DFT results

crystal & case & method & remark & result \\
\hline
bare (100) face of copper & reaction MoCl5 → MoCl4* + Cl* at a full inhibitor layer of (dimethylamino)trimethylsilane (bound by SiMe3(NMe2) → SiC5H14N* + ½ H2; 2.0 per nm²), 1.01 nm² supercell, gas pressure 10 Pa & transition-state theory on optB88-vdW//r2SCAN+rVV10 & not checked against measurements; an unconfirmed saddle; the adsorbed precursor is ionized, so this holds only at about one per cell; with estimated vibrations & log10 of the net rate per site in s⁻¹ at 250 °C, ignoring competing reactions 4.1; log10 of the net rate per site in s⁻¹ at 400 °C, ignoring competing reactions 3.1; log10 of the net rate per site in s⁻¹ at 550 °C, ignoring competing reactions 0.3 \\
bare (110) face of molybdenum & reaction [C8H17O3P]H* + MoCl5 → [C8H17O3P]MoCl4* + HCl at a full inhibitor layer of octylphosphonic acid (bound by OctPO3H2 → PC8H18O3* + ½ H2; 5.9 per nm²), 1.54 nm² supercell, gas pressure 10 Pa & transition-state theory on optB88-vdW//r2SCAN+rVV10 & not checked against measurements; from a constrained structure, not a true saddle; the adsorbed precursor is ionized, so this holds only at about one per cell; the final products' energy is unknown; with estimated vibrations & log10 of the net rate per site in s⁻¹ at 250 °C, ignoring competing reactions -69.7; log10 of the net rate per site in s⁻¹ at 400 °C, ignoring competing reactions -54.4; log10 of the net rate per site in s⁻¹ at 550 °C, ignoring competing reactions -44.7 \\
bare RuO$_{2}$(110) surface & reaction Hf(NMe2)4 → Hf(NMe2)3* + NMe2* (Hf(NMe2)4 = tetrakis(dimethylamido)hafnium), 1.18 nm² supercell, gas pressure 10 Pa & transition-state theory on optB88-vdW//r2SCAN+rVV10 & r2SCAN+rVV10 missed its lab check on sticking probabilities; an upper limit; its electronic state is in doubt; no saddle was found; r2SCAN+rVV10's magnetism here may be an artefact & log10 of the net rate per site in s⁻¹ at 150 °C, ignoring competing reactions 4.1; log10 of the net rate per site in s⁻¹ at 250 °C, ignoring competing reactions 4.1; log10 of the net rate per site in s⁻¹ at 350 °C, ignoring competing reactions 4.0; log10 of the net rate per site in s⁻¹ at 450 °C, ignoring competing reactions 4.0 \\
amorphous HfO$_{2}$ with 6.7×10¹⁴ OH/cm² & reaction O-H* + Y(MeCp)3 → O-Y(MeCp)2* + MeCpH (Y(MeCp)3 = tris(methylcyclopentadienyl)yttrium) at a full inhibitor layer of aniline (bound by aniline + OH* → C6H6N* + H2O; 4.2 per nm²), 1.19 nm² supercell, gas pressure 10 Pa & transition-state theory on rev-vdW-DF2//r2SCAN+rVV10 & not checked against measurements; a surface atom is drawn up, over an unknown barrier; from a constrained structure, not a true saddle; one patch of a glass that a learned potential made; the final products' energy is unknown; with estimated vibrations & log10 of the net rate per site in s⁻¹ at 150 °C, ignoring competing reactions -32.8; log10 of the net rate per site in s⁻¹ at 250 °C, ignoring competing reactions -27.2; log10 of the net rate per site in s⁻¹ at 350 °C, ignoring competing reactions -23.3 \\
hydroxylated monoclinic ZrO2(-111), with 4.5 bridging OH per nm² & reaction Si(nPr)(OMe)3 → Si(nPr)(OMe)2* + OMe* (with one of the surface's OH pulled off it and onto the Si; Si(nPr)(OMe)3 = trimethoxy(propyl)silane), 1.33 nm² cell, gas at 10 Pa & transition-state theory on ωB97M-V//r2SCAN+rVV10 & r2SCAN+rVV10 missed its lab check on sticking probabilities; a higher saddle may lie on the way; includes a rearrangement of the surface; the product can fall back, so it assumes a further step that takes 1 s; with estimated vibrations & log10 of the net rate per site in s⁻¹ at 150 °C, ignoring competing reactions -4.4; log10 of the net rate per site in s⁻¹ at 250 °C, ignoring competing reactions -3.6; log10 of the net rate per site in s⁻¹ at 350 °C, ignoring competing reactions -4.3; log10 of the net rate per site in s⁻¹ at 450 °C, ignoring competing reactions -6.4 \\
Si$_{0.5}$Ge$_{0.5}$(100)-(2×1) with the dangling bond of each dimer atom saturated by one Cl & reaction Cl* + Si3H8 → SiH3* + SiH2(SiH3)Cl, 1.22 nm² supercell, gas pressure 10 Pa & transition-state theory on ωB97M-V//r2SCAN+rVV10 & r2SCAN+rVV10 missed its lab check on sticking probabilities; a lower path may exist; one random arrangement of the alloy; with estimated vibrations & log10 of the net rate per site in s⁻¹ at 150 °C, ignoring competing reactions -21.2; log10 of the net rate per site in s⁻¹ at 250 °C, ignoring competing reactions -17.4; log10 of the net rate per site in s⁻¹ at 350 °C, ignoring competing reactions -14.8; log10 of the net rate per site in s⁻¹ at 450 °C, ignoring competing reactions -12.9 \\
β-Si$_{3}$N$_{4}$(0001) surface terminated with 6.0 OH nm⁻² and 6.0 NH nm⁻² & reaction Mo(PhEt)2 → Mo(PhEt)* + PhEt (Mo(PhEt)2 = bis(ethylbenzene)molybdenum), 1.50 nm² supercell, gas pressure 10 Pa & transition-state theory on optB88-vdW//r2SCAN+rVV10 & r2SCAN+rVV10 missed its lab check on sticking probabilities; a higher saddle may lie on the way; a lower path may exist; an upper limit; the final products' energy is unknown; the product isn't quite the equation's; the slab has a lower form; with estimated vibrations & log10 of the net rate per site in s⁻¹ at 150 °C, ignoring competing reactions -15.7; log10 of the net rate per site in s⁻¹ at 250 °C, ignoring competing reactions -13.0; log10 of the net rate per site in s⁻¹ at 350 °C, ignoring competing reactions -11.1; log10 of the net rate per site in s⁻¹ at 450 °C, ignoring competing reactions -9.8 \\
wz-CoO(0001) with 5.7 bridging OH nm⁻², as a model of the native oxide on cobalt & reaction O-H* + Hf(NMe2)4 → O-Hf(NMe2)3* + HNMe2 (Hf(NMe2)4 = tetrakis(dimethylamido)hafnium) at a full inhibitor layer of 3-hexyne (bound by hexyne + H* → C6H11*; 2.8 per nm²), less one molecule per cell,, 1.40 nm² supercell, gas pressure 10 Pa & transition-state theory on optB88-vdW//r2SCAN+rVV10 & not checked against measurements; from a constrained structure, not a true saddle; the separated products may be too high; the top may be a constrained point on the way into the layer; this method nearly closes the oxide's gap; with estimated vibrations & log10 of the net rate per site in s⁻¹ at 150 °C, ignoring competing reactions 0.5; log10 of the net rate per site in s⁻¹ at 250 °C, ignoring competing reactions -0.2; log10 of the net rate per site in s⁻¹ at 350 °C, ignoring competing reactions -0.6 \\
bare TiC(100) & reaction Ru(dmbd)(CO)3 → C9H9O3Ru* + H* (by C-H scission; Ru(dmbd)(CO)3 = tricarbonyl(2,3-dimethylbutadiene)ruthenium), 1.21 nm² cell, gas at 10 Pa & transition-state theory on rev-vdW-DF2//r2SCAN+rVV10 & this method missed its lab check on sticking probabilities; the product can fall back, so it assumes a further step that takes 1 s; with estimated vibrations & log10 of the net rate per site in s⁻¹ at 150 °C, ignoring competing reactions -9.7; log10 of the net rate per site in s⁻¹ at 250 °C, ignoring competing reactions -8.4; log10 of the net rate per site in s⁻¹ at 350 °C, ignoring competing reactions -9.4; log10 of the net rate per site in s⁻¹ at 450 °C, ignoring competing reactions -10.3 \\
amorphous MoO3 with 4.1 OH per nm² (a model of molybdenum's native oxide) & reaction O-H* + HfCl4 → O-HfCl3* + HCl at a full inhibitor layer of ethanol (bound by EtOH + OH* → C2H5O* + H2O; 3.4 per nm²), 1.46 nm² cell, gas at 10 Pa & transition-state theory on optB88-vdW//r2SCAN+rVV10 & not checked against measurements; a structure isn't fully relaxed; from a constrained structure, not a true saddle; one patch of a glass that a learned potential made; the separated products may be too high; with estimated vibrations & log10 of the net rate per site in s⁻¹ at 150 °C, ignoring competing reactions -1.1; log10 of the net rate per site in s⁻¹ at 250 °C, ignoring competing reactions 2.2; log10 of the net rate per site in s⁻¹ at 350 °C, ignoring competing reactions 3.8 \\
amorphous TiO2 with 4.1 OH per nm² & reaction O-H* + HfCl4 → O-HfCl3* + HCl at a full inhibitor layer of trimethoxy(propyl)silane (bound by Si(nPr)(OMe)3 + H* → SiC5H13O2* + CH4O; 2.0 per nm²), 1.46 nm² cell, gas at 10 Pa & transition-state theory on rev-vdW-DF2//r2SCAN+rVV10 & not checked against measurements; from a constrained structure, not a true saddle; one patch of a glass that a learned potential made; the rate leaves out the wait in a deeper state, so may be far too fast; the top may be a constrained point on the way into the layer; with estimated vibrations & log10 of the net rate per site in s⁻¹ at 150 °C, ignoring competing reactions 1.9; log10 of the net rate per site in s⁻¹ at 250 °C, ignoring competing reactions 2.2; log10 of the net rate per site in s⁻¹ at 350 °C, ignoring competing reactions 1.8 \\
bare W(110) & reaction Al(iBu)3 → Al(iBu)2* + iBu* (Al(iBu)3 = triisobutylaluminium) at a full inhibitor layer of aniline (bound by aniline → C6H6N* + ½ H2; 2.7 per nm²), 1.48 nm² cell, gas at 10 Pa & transition-state theory on r2SCAN+rVV10 & not checked against measurements; an unconfirmed saddle; the product can fall back, so it assumes a further step that takes 1 s; with estimated vibrations & log10 of the net rate per site in s⁻¹ at 150 °C, ignoring competing reactions -29.0; log10 of the net rate per site in s⁻¹ at 250 °C, ignoring competing reactions -24.9; log10 of the net rate per site in s⁻¹ at 350 °C, ignoring competing reactions -23.5 \\